- ordered InP<sub>0.75</sub>Sb<sub>0.25</sub> in P1, neutral antisite antimony on the phosphorus sublattice (site 1 of 3), simulation box of 32 atoms: LDA calculated gap between filled and empty levels 0.016 eV